Computed values

amorphous InGaZnO4 cooled from the melt at 270 K/ps, Ga atom (neighbours O at 1.83, 1.86 and 1.93 Å; H at 1.59 Å; nearest metal Ga at 3.12 Å; 1.59 Å from the defect) at an O vacancy holding one H (charge +1; as H on metal; the missing O was bonded to 2 In, 1 Ga and 1 Zn; nearest metals Ga at 1.8 Å, Zn at 2.2 Å, In at 2.6 Å, In at 2.8 Å and Ga at 3.3 Å) by r²SCAN (remark: such values missed their lab check; a learned potential made the glass) => quadrupole coupling C_Q of ⁷¹Ga 19.1 MHz, field-gradient asymmetry η 0.31
amorphous In-Ga-Zn-O (In:Ga:Zn = 1:1:2), Ga atom (bonded to 4 O; 2.89 Å from the defect) at interstitial H (charge -1; as a hydroxyl; nearest metals Zn at 2.5 Å, Zn at 2.6 Å, Ga at 2.9 Å, In at 3.4 Å and Ga at 3.5 Å) by r²SCAN (remark: such values missed their lab check; a learned potential made the glass; metals trap two of the electrons, and in HSE06 such forms are almost never as stable as charge +1; the sign means little, as η is near 1) => quadrupole coupling C_Q of ⁷¹Ga 16.6 MHz, field-gradient asymmetry η 0.93
amorphous In-Ga-Zn-O (In:Ga:Zn = 3:1:2), Ga atom (bonded to 5 O; 3.82 Å from the defect) at an O vacancy (charge +2; the missing O was bonded to 3 In and 1 Zn; nearest metals In at 2.4 Å, In at 2.5 Å, In at 2.6 Å, Zn at 2.8 Å and In at 3.5 Å) by LAK on r²SCAN geometries (remark: such values missed their lab check; a learned potential made the glass) => quadrupole coupling C_Q of ⁷¹Ga -13.4 MHz
amorphous In-Ga-Zn-O (In:Ga:Zn = 5:1:3), Ga atom (neighbours O at 1.93, 1.93, 1.99 and 2.03 Å; H at 1.66 Å; nearest metal Zn at 3.12 Å; 1.66 Å from the defect) at an O vacancy holding two H (charge 0; as two H on metals; the missing O was bonded to 3 In and 1 Ga; nearest metals Ga at 1.9 Å, In at 2.3 Å, In at 2.3 Å, In at 2.4 Å and In at 3.5 Å) by HSE06 on r²SCAN geometries (remark: such values missed their lab check; a learned potential made the glass) => quadrupole coupling C_Q of ⁷¹Ga -17.2 MHz, field-gradient asymmetry η 0.65
non-crystalline In-Ga oxide of metal composition In:Ga = 3:1, Ga atom (bonded to 4 O; 2.80 Å from the defect) at interstitial H (charge -1; as a hydroxyl; nearest metals Ga at 2.4 Å, Ga at 2.5 Å, In at 2.7 Å, Ga at 2.8 Å and In at 3.0 Å) by HSE06 on r²SCAN geometries (remark: such values missed their lab check; a learned potential made the glass; it may ionize in a larger cell; metals trap two of the electrons, and in HSE06 such forms are almost never as stable as charge +1; includes a lasting rearrangement of the glass) => quadrupole coupling C_Q of ⁷¹Ga 20.5 MHz
amorphous In-Ga-Zn-O (In:Ga:Zn = 2:1:1), Ga atom (bonded to 4 O; 2.24 Å from the defect) at an O vacancy holding one H (charge +1; as H on metal; the missing O was bonded to 1 In, 1 Ga and 2 Zn; nearest metals In at 1.9 Å, Zn at 2.0 Å, Zn at 2.1 Å, Ga at 2.2 Å and Ga at 3.6 Å) by HSE06 on r²SCAN geometries (remark: such values missed their lab check; a learned potential made the glass) => quadrupole coupling C_Q of ⁷¹Ga -15.3 MHz
amorphous In-Ga-Zn-O (In:Ga:Zn = 2:2:1), Ga atom (bonded to 4 O at 1.84 to 1.87 Å) (the higher in coupling of 2 such), defect-free quenched configuration #8 by r²SCAN with semicore states (remark: such values missed their lab check; a learned potential made the glass; the sign means little, as η is near 1) => quadrupole coupling C_Q of ⁷¹Ga 13.6 MHz
amorphous In-Ga-Zn oxide (In:Ga:Zn = 1:3:6), Ga atom (with a share of the trapped electrons; neighbours O at 1.88, 1.93 and 1.97 Å; nearest metal Zn at 2.97 Å; 1.75 Å from the defect) at an O vacancy (charge 0; the missing O was bonded to 1 In, 1 Ga and 1 Zn; nearest metals Ga at 1.7 Å, In at 1.8 Å, Zn at 2.5 Å, Zn at 3.3 Å and Zn at 3.5 Å) by HSE06 on r²SCAN geometries (remark: such values missed their lab check; a learned potential made the glass; the sign means little, as η is near 1) => quadrupole coupling C_Q of ⁷¹Ga 16.9 MHz, field-gradient asymmetry η 0.92
amorphous In-Ga-Zn oxide (In:Ga:Zn = 1:2:1), Ga atom (bonded to 4 O at 1.83 to 1.89 Å) (the lower in coupling of 2 such), defect-free, quenched sample 2 by LAK on r²SCAN geometries (remark: such values missed their lab check; a learned potential made the glass) => quadrupole coupling C_Q of ⁷¹Ga -18.0 MHz
Ga2O3 (amorphous), Ga atom (bonded to 4 O; 3.86 Å from the defect) at an O vacancy holding two H (charge +2; as one H on metal and a hydroxyl; the missing O was bonded to 4 Ga; nearest metals Ga at 1.8 Å, Ga at 2.1 Å, Ga at 2.2 Å, Ga at 2.4 Å and Ga at 3.3 Å) by r²SCAN (remark: such values missed their lab check; a learned potential made the glass) => quadrupole coupling C_Q of ⁷¹Ga 11.9 MHz, field-gradient asymmetry η 0.27
amorphous In-Ga-Zn-O (In:Ga:Zn = 1:4:1), Ga atom (bonded to 4 O; to 5 O without the defect; 2.37 Å from the defect) at an O vacancy holding two H (charge +2; as one H on metal and a hydroxyl; the missing O was bonded to 3 Ga; nearest metals Ga at 1.8 Å, Ga at 2.4 Å, Ga at 2.8 Å, Ga at 2.9 Å and Ga at 3.1 Å) by HSE06 on r²SCAN geometries (remark: such values missed their lab check; a learned potential made the glass) => quadrupole coupling C_Q of ⁷¹Ga -23.0 MHz
non-crystalline Ga-Zn oxide of metal composition Ga:Zn = 5:1, Ga atom (bonded to 5 O; 3.98 Å from the defect) at an O vacancy holding one H (charge -1; as H on metal; the missing O was bonded to 3 Ga; nearest metals Ga at 1.5 Å, Ga at 1.7 Å, Ga at 2.1 Å, Ga at 3.2 Å and Ga at 3.4 Å) by HSE06 on r²SCAN geometries (remark: such values missed their lab check; a learned potential made the glass; metals trap two of the electrons, and in HSE06 such forms are almost never as stable as charge +1) => quadrupole coupling C_Q of ⁷¹Ga 15.5 MHz
amorphous In-Ga oxide (In:Ga = 1:5), Ga atom (bonded to 5 O; 3.05 Å from the defect) at interstitial H (charge -1; as a hydroxyl; nearest metals Ga at 2.5 Å, In at 2.6 Å, Ga at 2.7 Å, Ga at 3.0 Å and Ga at 3.1 Å) by HSE06 on r²SCAN geometries (remark: such values missed their lab check; a learned potential made the glass; metals trap two of the electrons, and in HSE06 such forms are almost never as stable as charge +1) => quadrupole coupling C_Q of ⁷¹Ga 17.8 MHz
non-crystalline Ga-Zn oxide of metal composition Ga:Zn = 1:2, Ga atom (bonded to 4 O at 1.81 to 1.92 Å) (the lower in coupling of 2 such), defect-free quenched configuration #1 by HSE06 on r²SCAN geometries (remark: such values missed their lab check; a learned potential made the glass; the sign means little, as η is near 1) => quadrupole coupling C_Q of ⁷¹Ga -26.3 MHz
amorphous In-Ga-Zn-O (In:Ga:Zn = 1:3:2), Ga atom (bonded to 4 O; 3.88 Å from the defect) at an O vacancy holding one H (charge -1; as H on metal; the missing O was bonded to 2 In and 1 Ga; nearest metals Ga at 1.8 Å, In at 1.8 Å, In at 2.0 Å, Ga at 3.2 Å and Ga at 3.2 Å) by r²SCAN (remark: such values missed their lab check; a learned potential made the glass; it may ionize in a larger cell; metals trap two of the electrons, and in HSE06 such forms are almost never as stable as charge +1; the sign means little, as η is near 1) => quadrupole coupling C_Q of ⁷¹Ga 18.5 MHz, field-gradient asymmetry η 0.94
amorphous In-Ga-Zn oxide (In:Ga:Zn = 3:2:1), Ga atom (bonded to 5 O; 2.93 Å from the defect) at interstitial H (charge -1; as a hydroxyl; nearest metals Zn at 2.6 Å, Ga at 2.6 Å, In at 2.8 Å, Ga at 2.9 Å and Zn at 3.3 Å) by r²SCAN (remark: such values missed their lab check; a learned potential made the glass; metals trap two of the electrons, and in HSE06 such forms are almost never as stable as charge +1; includes a lasting rearrangement of the glass) => quadrupole coupling C_Q of ⁷¹Ga 24.2 MHz, field-gradient asymmetry η 0.83